DFT results

We ran ωB97M-V/SMD//B3LYP-D4 on the aqueous cleavage of the Si-O bond of Si(OSi(OH)3)F2-OSi(OH)3 (a cluster model of SiO2) by acid hydrolysis with H3O⁺ (3 further explicit waters, etchant at 1 mol/L, associative path) (remark: this method missed its lab check; the change with temperature is unreliable; probably too high, as the hydronium must stay beside the bond) and found that its ΔG‡ at 80 °C (maximum rise in G from the reactants or any prior minimum) is 89.1 kJ mol⁻¹, its decadic logarithm of the Eyring–Polanyi rate per bond in s⁻¹ at 80 °C with etchant at 1 mol dm⁻³ is -0.3, its ΔG‡ at 160 °C (maximum rise in G from the reactants or any prior minimum) is 105.3 kJ mol⁻¹ and its decadic logarithm of the Eyring–Polanyi rate per bond in s⁻¹ at 160 °C with etchant at 1 mol dm⁻³ is 0.3.
When Fe on Si's site in zinc-blende SiGe (space group F-43m) (an ordered alloy, charge -2, spin 2, about Td symmetry, nucleus: Si with 4 Ge at 2.39 to 2.41 Å, 7.87 Å from the atom with the most spin, mean of 12 alike) is calculated with DFT-HSE06 (remark: the isotropic part lacks core polarization), the ²⁹Si isotropic hyperfine coupling constant is -1.10 MHz and the axial spin-dipolar term b of the ²⁹Si A-tensor (A∥ = a_iso + 2b) is -0.26 MHz.